Calculations on TiNbGaAl (No. 47) with r2SCAN+SOC yield a near-Fermi-level density of states (DOS, window half-width ≈ 0.2 eV) of 0.520 states/eV per atom and a mean Fermi velocity ⟨v_F⟩ of 5.097 10⁵ m/s.
With rSCAN, we obtain for Nb4B2SnAs (No. 187) a near-Fermi-level density of states (DOS, window half-width ≈ 0.2 eV) of 0.373 states/eV per atom.
With r²SCAN, we obtain for Si3C (C2/m) (-1.5% biaxial strain in the (001) plane) a near-Fermi-level density of states (DOS, window half-width ≈ 0.2 eV) of 0.189 states/eV per atom.
Calculations on CuTl2PSe2 (No. 119) with HSE06 yield a near-Fermi-level density of states (DOS, window half-width ≈ 0.2 eV) of 0.031 states/eV per atom.
Calculations on Mg2Hf2AsP3 (No. 6) (P = 6 GPa) with r2SCAN+D3(BJ) yield a near-Fermi-level density of states (DOS, window half-width ≈ 0.2 eV) of 0.142 states/eV per atom.
With r²SCAN, we obtain for V5Mo (No. 164) a near-Fermi-level density of states (DOS, window half-width ≈ 0.2 eV) of 1.391 states/eV per atom.
Calculations on CuSn2Sb (No. 166) with r²SCAN yield a near-Fermi-level density of states (DOS, window half-width ≈ 0.2 eV) of 0.454 states/eV per atom, a mean Fermi velocity ⟨v_F⟩ of 9.349 10⁵ m/s, an isotropically averaged Drude plasma energy of 8.117 eV, a c-axis unscreened plasma energy of 9.222 eV, a ρ_0λ averaged over transport directions of 9.139 10⁻¹⁶ Ω m² and a basal-plane ρλ of 10.77 10⁻¹⁶ Ω m².
With HSE06, we obtain for Ta2NbMo3 (R-3m) (on the lattice of Hf2NbMo3) a near-Fermi-level density of states (DOS, window half-width ≈ 0.2 eV) of 0.480 states/eV per atom.
With optB88-vdW, we obtain for La2ScInO (P4/mmm) a near-Fermi-level density of states (DOS, window half-width ≈ 0.2 eV) of 0.947 states/eV per atom.
Calculations on TaWN2 (Pmn21) with GGA-PBEsol yield a near-Fermi-level density of states (DOS, window half-width ≈ 0.2 eV) of 0.494 states/eV per atom.
With GGA-PBEsol, we obtain for YScAg4 (No. 12) a near-Fermi-level density of states (DOS, window half-width ≈ 0.2 eV) of 0.406 states/eV per atom.
With optB88-vdW+SOC, we obtain for Mn2P (dimanganese phosphide) (No. 129) (lattice fixed to that of Mn2As) a near-Fermi-level density of states (DOS, window half-width ≈ 0.2 eV) of 1.039 states/eV per atom, a maximum atom-resolved spin moment of 3.478 μ_B and a largest single-atom μ_orb (magnitude) of 0.021 μ_B. As measured, unstrained Mn2P (hexagonal, P-62m) has an ordered moment of 1.68 μB (for Mn, 4.2 K, Mn II site).